First-principles data

single Na atom on free-standing graphene with a mono-H-terminated divacancy (4 rim atoms, one H each), where it lands, in a periodic sheet of 74 atoms by r2SCAN+rVV10 → WF, atom side 2.86 eV
initially bare Au(100), after adsorbing 5.9 Br per nm², 1.34 nm² cell by rev-vdW-DF2//r2SCAN+rVV10 (remark: r2SCAN+rVV10 missed its lab check on level shifts) → work function 5.88 eV, ΔΦ relative to the unmodified surface 0.57 eV